Calculated properties

Q: What does DFT-PBEsol give for ordered HfNiSi$_{1.25}$Ge$_{0.75}$ (Cm)?
A: The energy of formation is -0.61 eV per atom.

Task: estimate the PET-OMAD-S (machine-learned potential) result for RbNbI5Cl (P1).
Answer: shear modulus (Hill average) 3.51 GPa, Young's modulus (Hill average) 9.28 GPa, highest zone-centre vibration of the computed cell 311.5 cm⁻¹, energy of mixing from RbNbCl6 and RbNbI6 in the R-3 structure 8.386 meV/atom, Poisson's ratio (Hill average) 0.320 and longitudinal speed of sound in a polycrystal 1.685 km/s

Q: What does DFT (r2SCAN) give for Sc substituting for Hf in Hf3Zr3CoSb2 (P-62m) (11.1% Sc)?
A: The density of states within about 0.4 eV of the Fermi level is 0.788 states/eV per atom.

Task: estimate the DFT (r2SCAN) result for Sc$_{3}$RhGa$_{3}$Si$_{2}$ (scandium rhodium gallium silicide) (P$\bar{6}$2m).
Answer: density of states within about 0.2 eV of the Fermi level 0.278 states/eV per atom

Q: What does mBEEF give for Ra$_{2}$SrPtO$_{6}$ (radium strontium platinum oxide) (Fm$\bar{3}$m)?
A: The density of states within about 0.2 eV of the Fermi level is 1.054 states/eV per atom.

Task: estimate the r2SCAN+rVV10 result for the Au$_{Cu}$ defect in intermetallic CoCuIn$_{2}$ (P4/mmm) (1 in 8).
Answer: substitution energy -0.19 eV

Q: What does DFT (r2SCAN) give for the (100) surface of Zr2RhAu6 (C2/m) (12.0 Å film)?
A: The work function is 4.45 eV.

Task: estimate the DFT (r2SCAN) result for Cu1 Ge1 Si1 Ti1(1 0 0) surface (P4/nmm) (9.0 Å film).
Answer: work function 4.63 eV